Crystal; Symmetry; Case; Method; Remark; Electron band mass [m_0]
tin(II) selenide; P2_1/m, No. 11; -3% [100] uniaxial strain; HISS+SOC; -; 0.21
AgLuS2; I4_1md, No. 109; -; mBEEF; -; 0.30
C10H10F6IN2P; C2/m; -; rVV10; doubtful; 2.61
C7H8S; P21; +3.6% biaxial strain in the (010) plane, other dimensions held; r²SCAN+D3(BJ); -; 1.44
AgCuO4Y2; P-6m2, No. 187; -; WC; -; 0.77
Ge7S2SeTe4; R3m; -; PBEsol; doubtful: the gap is so narrow that the bands may be inverted; 0.17
Br6C3; P-1, No. 2; -; HSE06+D3(BJ); -; 1.55
Cu2O2Sr; I4_1/amd, No. 141; +2.25% [110] uniaxial strain; r²SCAN; -; 0.36
Br2Cl4HfRb2; C2/m, No. 12; -; r²SCAN; doubtful; 1.56
Cs6RbKAu4P4; Cm; -; mBEEF; -; 0.39
S; Cmcm; at 1.5 GPa; rev-vdW-DF2; doubtful; 0.57
RbBeP; P63/mmc; -; PBEsol; -; 0.33
C3H2F6O4S2; P2_1, No. 4; pressure: 4 GPa; r²SCAN+D3(BJ); doubtful: two programs disagree under rVV10; 3.43
C8H6N2O2S4; P-1; -; r²SCAN+rVV10; -; 1.08
CsCl-type strontium monosulfide; -; pressure: 4.5 GPa; HSE06; -; 0.34
ferroelectric lithium metatantalate; -; +2% [1-100] uniaxial strain; PBEsol; doubtful; 0.84
Cl4CsIn2Tl; P2/m, No. 10; keeping the RbTlIn2Cl4 lattice; r²SCAN; doubtful; 0.44
NaHg2GaS4; I-42m; -; PBEsol; -; 0.12
CaCl6Li2Pb; R3, No. 146; -3% [0001] uniaxial strain; r²SCAN; -; 1.04
Br2I2OW; P1, No. 1; -; HSE06; -; 0.53
BaBrCaSb; R-3m, No. 166; -; HSE06; -; 0.59
CdO4Sn2Zn; Imm2, No. 44; -; r²SCAN+D3(BJ); -; 2.47
Pb3BeS4; P4/mmm; -; MS-B86bl; -; 0.50
cadmium metagermanate; R-3c, No. 167; keeping the ZnGeO3 lattice; optB86b-vdW; -; 0.23
C12H16CdN2S8; C2/m, No. 12; (010) biaxial strain, ε = -0.8%; LDA; -; 1.55
C6H11NO2; Pna2_1, No. 33; pressure: 6 GPa; r²SCAN; -; 1.85
BInN2; C2/m, No. 12; -; r²SCAN+rVV10; -; 0.25
Zn2SnHfO6; R3; -; PBEsol; -; 0.29
AgAlP2SeS5; P1; -; rev-vdW-DF2; -; 0.31
tetragonal bismuth iron oxide; -; +3% strain along [100], no Poisson relaxation; rev-vdW-DF2; -; 1.96
C4O2Te4; P2_1/c, No. 14; -; rVV10; doubtful; 1.76
Cd2MgS4Zn; P-42m, No. 111; -; r²SCAN; -; 0.20